Calculated properties

L12 Pt3Sn (space group Pm-3m), (100) surface, ending in half a plane of PtSn over 2 Pt by r2SCAN -> out-of-plane displacement of outer platinum atoms (positive away from the slab centre) -0.33 Å, out-of-plane displacement of outer tin atoms (positive away from the slab centre) -0.21 Å
Ti₂Sc₂O₇ (space group C2/m), (010) surface, terminated by Sc over 2 O by r2SCAN -> out-of-plane displacement of outer scandium atoms (positive away from the slab centre) -0.27 Å
Ru₃LaSi₂ (space group P6/mmm), (0001) surface, terminated by half a plane of LaSi₂ over 3 Ru by r2SCAN -> out-of-plane displacement of outer lanthanum atoms (positive away from the slab centre) -0.09 Å, out-of-plane displacement of outer silicon atoms (positive away from the slab centre) -0.16 Å
SnK₂Br₆ (space group P4/mnc), (100) surface, terminated by half a plane of Br over half a plane of Br and K₂SnBr₂ by r2SCAN+rVV10 -> out-of-plane displacement of outer bromine atoms (positive away from the slab centre) -0.11 Å
spinel Cr₂MgO₄, (100) surface, terminated by half a plane of Cr over 2 O by r2SCAN+U -> out-of-plane displacement of outer chromium atoms (positive away from the slab centre) -0.41 Å
Sc6As5Te (space group C2/m), (131) surface, ending in Sc over Sc4As5Te by r2SCAN -> out-of-plane displacement of outer scandium atoms (positive away from the slab centre) -0.17 Å
HfLa₂O₅ (space group Pnma), (001) surface, terminated by O over La by r2SCAN -> out-of-plane displacement of outer oxygen atoms (positive away from the slab centre) -0.14 Å
Fe₆ScGe₄ (space group R3̄m), (0001) surface, terminated by Ge over 3 Fe by r2SCAN -> out-of-plane displacement of outer germanium atoms (positive away from the slab centre) 0.18 Å
Mn₂K₃O₈ (space group R3̄m), (0001) surface, terminated by K over 3 O by r2SCAN -> out-of-plane displacement of outer potassium atoms (positive away from the slab centre) -0.13 Å
Al₃IrY₁₀ (space group P6₃/mmc), (101̄0) surface, terminated by half a plane of Y over Y by r2SCAN -> out-of-plane displacement of outer yttrium atoms (positive away from the slab centre) 0.06 Å
KPrSiS4 (space group P21), (001) surface, ending in K over S by r2SCAN+rVV10 -> out-of-plane displacement of outer potassium atoms (positive away from the slab centre) -0.21 Å
CuAuF5 (space group P-1), (011) surface, ending in F over F and CuAuF by r2SCAN -> out-of-plane displacement of outer fluorine atoms (positive away from the slab centre) -0.03 Å
GaGd (space group Cmcm), (001) surface, terminated by GaGd over GaGd by r2SCAN -> out-of-plane displacement of outer gadolinium atoms (positive away from the slab centre) -0.09 Å, out-of-plane displacement of outer gallium atoms (positive away from the slab centre) -0.03 Å
Nb₃MgO₈ (space group Cm), (010) surface, terminated by half a plane of Nb3MgO8 over Nb3MgO8 by r2SCAN -> out-of-plane displacement of outer magnesium atoms (positive away from the slab centre) -0.10 Å
TaCu₂AgSe₄ (space group P4̄2m), (101) surface, terminated by half a plane of AgCuSe₂ over Se by r2SCAN+rVV10 -> out-of-plane displacement of outer selenium atoms (positive away from the slab centre) -0.04 Å, out-of-plane displacement of outer copper atoms (positive away from the slab centre) -0.31 Å, out-of-plane displacement of outer silver atoms (positive away from the slab centre) -1.93 Å
Au₅Sr (space group P6/mmm), (112̄1) surface, terminated by half a plane of Au over SrAu₄ by r2SCAN -> out-of-plane displacement of outer gold atoms (positive away from the slab centre) -0.51 Å
Zr₄N (space group Cmce), (110) surface, terminated by 2 Zr over N by r2SCAN -> out-of-plane displacement of outer zirconium atoms (positive away from the slab centre) -0.28 Å
Ga₂PdSc (space group Cmcm), (001) surface, terminated by Ga over ScPd by r2SCAN -> out-of-plane displacement of outer gallium atoms (positive away from the slab centre) -0.24 Å
modderite (CoAs), (011) surface, terminated by As over Co by r2SCAN -> out-of-plane displacement of outer arsenic atoms (positive away from the slab centre) -0.04 Å
Nb₂ZnSr₃O₉ (space group P3̄m1), (101̄1) surface, terminated by half a plane of ZnO₂ over SrO by r2SCAN -> out-of-plane displacement of outer zinc atoms (positive away from the slab centre) -0.55 Å
Sc4S (space group R-3m), (01-15) surface, ending in Sc over Sc2S by r2SCAN -> out-of-plane displacement of outer scandium atoms (positive away from the slab centre) -0.06 Å
Y4InS2 (space group Cmcm), (130) surface, ending in In over Y by r2SCAN+rVV10 -> out-of-plane displacement of outer indium atoms (positive away from the slab centre) 0.01 Å
ScB₄ (space group P4/mbm), (100) surface, terminated by ScB over B by r2SCAN -> out-of-plane displacement of outer boron atoms (positive away from the slab centre) 0.01 Å, out-of-plane displacement of outer scandium atoms (positive away from the slab centre) -0.21 Å
Ca₅Sb₃ (space group P6₃/mcm), (101̄1) surface, terminated by half a plane of Ca over Sb by r2SCAN+rVV10 -> out-of-plane displacement of outer calcium atoms (positive away from the slab centre) -0.45 Å
CsAgO (space group I4/mmm), (110) surface, ending in 2 Cs over AgO2 by r2SCAN+rVV10 -> out-of-plane displacement of outer cesium atoms (positive away from the slab centre) 0.16 Å
Cr3Al (space group Pm-3n), (111) surface, ending in half a plane of Cr over Al by r2SCAN -> out-of-plane displacement of outer chromium atoms (positive away from the slab centre) -0.12 Å
La2Rh2In (space group P4/mbm), (100) surface, ending in half a plane of In over Rh by r2SCAN -> out-of-plane displacement of outer indium atoms (positive away from the slab centre) -0.15 Å
Nd2TeS2 (space group P-3m1), (01-11) surface, ending in S over Nd by r2SCAN+rVV10 -> out-of-plane displacement of outer sulfur atoms (positive away from the slab centre) 0.08 Å
ZnAgBa (space group P6̄m2), (0001) surface, terminated by half a plane of Ba over AgZn by r2SCAN -> out-of-plane displacement of outer barium atoms (positive away from the slab centre) -0.26 Å
TiPd3Al (space group Cmcm), (110) surface, ending in Pd over Al by r2SCAN -> out-of-plane displacement of outer palladium atoms (positive away from the slab centre) -0.17 Å
Cr₂NiSe₄ (space group C2/m), (201̄) surface, terminated by Se over Cr by r2SCAN -> out-of-plane displacement of outer selenium atoms (positive away from the slab centre) 0.03 Å
Sn₃Pd (space group Cmce), (001) surface, terminated by half a plane of Pd over 3 Sn by r2SCAN -> out-of-plane displacement of outer palladium atoms (positive away from the slab centre) -0.49 Å